First-principles data

With r²SCAN+U, we obtain for K2Co(SeO4)2·2H2O in P-1 a transport spin polarization for the optimal current direction of 0.0 %, a largest altermagnetic band splitting of 0.00 eV and an average altermagnetic (AM) splitting of opposite-spin bands of 0.000 eV.
Calculations on CsCo2O(BO3) in P-62c with r²SCAN yield a transport spin polarization for the optimal current direction of 0.0 %, a largest altermagnetic band splitting of 0.00 eV, an average altermagnetic (AM) splitting of opposite-spin bands of 0.000 eV and an altermagnetic (AM) stabilisation energy ΔE = min(E$_{non}$-AM) − min(E$_{AM}$) of -2.0 meV per magnetic atom.
With r²SCAN+U, we obtain for NiTa$_2$O$_6$ (nickel tantalum oxide) in P2$_1$/c a transport spin polarization for the optimal current direction of 0.0 %, a largest altermagnetic band splitting of 0.00 eV, an average altermagnetic (AM) splitting of opposite-spin bands of 0.000 eV and an altermagnetic (AM) stabilisation energy ΔE = min(E$_{non}$-AM) − min(E$_{AM}$) of -2.0 meV per magnetic atom.
Calculations on CrBrCl in I4$_1$md with r²SCAN+U yield a transport spin polarization for the optimal current direction of 0.0 %, a largest altermagnetic band splitting of 0.00 eV, an average altermagnetic (AM) splitting of opposite-spin bands of 0.000 eV and an altermagnetic (AM) stabilisation energy ΔE = min(E$_{non}$-AM) − min(E$_{AM}$) of 0.0 meV per magnetic atom.
Calculations on MgMn$_3$Te$_4$ (magnesium manganese telluride) in P$\bar{4}$m2 with r²SCAN+rVV10 yield a transport spin polarization for the optimal current direction of 0.0 %, a largest altermagnetic band splitting of 0.00 eV and an average altermagnetic (AM) splitting of opposite-spin bands of 0.000 eV.
Calculations on TiCl$_2$F in P4$_2$/mmc with r²SCAN+U+rVV10 yield a transport spin polarization for the optimal current direction of 0.0 %, a largest altermagnetic band splitting of 0.00 eV, an average altermagnetic (AM) splitting of opposite-spin bands of 0.000 eV and an altermagnetic (AM) stabilisation energy ΔE = min(E$_{non}$-AM) − min(E$_{AM}$) of 0.0 meV per magnetic atom.
With r²SCAN, we obtain for Fe(OH)F in Pnma a transport spin polarization for the optimal current direction of 0.0 %, a largest altermagnetic band splitting of 0.00 eV, an average altermagnetic (AM) splitting of opposite-spin bands of 0.000 eV and an altermagnetic (AM) stabilisation energy ΔE = min(E$_{non}$-AM) − min(E$_{AM}$) of -176.7 meV per magnetic atom.
With r²SCAN+U, we obtain for Ni$_2$F$_5$ (nickel fluoride) in C2/c a transport spin polarization for the optimal current direction of 0.0 %, a largest altermagnetic band splitting of 0.00 eV, an average altermagnetic (AM) splitting of opposite-spin bands of 0.000 eV and an altermagnetic (AM) stabilisation energy ΔE = min(E$_{non}$-AM) − min(E$_{AM}$) of -6.2 meV per magnetic atom.